Simulation summary

FeCu8 (space group I4/mmm) | MACE-MPA-0 (machine-learned potential) (remark: not the ground state) | E_form 0.08 eV/atom
WRhPt (space group I4mm) | DFT (PBEsol) | E_form -0.25 eV/atom
orthorhombic intermetallic WRuCu2Al6 (space group Amm2, No. 38) | DFT-LDA (remark: doubtful: it includes the strain energy of another functional's geometry) | E_form -0.19 eV/atom
tetragonal Ba2CuO4 (barium copper oxide) (space group I4/mmm, No. 139) | HSE06 hybrid DFT (remark: doubtful: it includes the strain energy of another functional's geometry) | E_form -1.59 eV/atom
tetragonal Zr4TaN4 (zirconium tantalum nitride) (space group I4/m, No. 87) | rev-vdW-DF2 (remark: doubtful: it includes the strain energy of another functional's geometry) | E_form -1.76 eV/atom
orthorhombic LaPTe (space group Pnma, No. 62) | DFT (PBEsol) | E_form -1.25 eV/atom
monoclinic intermetallic Au2Ag8In (space group C2/m, No. 12) | r2SCAN meta-GGA | E_form -0.06 eV/atom
Al5In3 (space group Amm2) | HSE06 hybrid DFT (remark: doubtful: it includes the strain energy of another functional's geometry) | E_form 0.19 eV/atom
orthorhombic PbBrI (space group Pnma, No. 62) | DFT-LDA (remark: doubtful: it includes the strain energy of another functional's geometry) | E_form -1.04 eV/atom
YNiGa2 (space group Cmcm) | r2SCAN meta-GGA | E_form -0.71 eV/atom
tetragonal intermetallic Pt4Cu3Sn (space group I4/mmm, No. 139) | SevenNet-0 (machine-learned potential) | E_form -0.28 eV/atom
In3AlSbP2As (space group Ima2) | DFT (PBEsol) | E_form -0.17 eV/atom
tetragonal Li4MgZnCd2As4 (space group I-42m, No. 121) | HSE06 hybrid DFT | E_form -0.66 eV/atom
kagome-staircase nickel orthovanadate | BLYP (remark: doubtful: it includes the strain energy of another functional's geometry) | E_form -1.81 eV/atom
PtCuAl3 (space group P3m1) | PET-OMAD-S (machine-learned potential) | E_form -0.59 eV/atom
trigonal Fe2Ga2S5 (iron gallium sulfide) (space group P-3m1, No. 164), 2D slab, thickness 1 layer | r²SCAN+rVV10 (remark: not the ground state) | E_form -0.68 eV/atom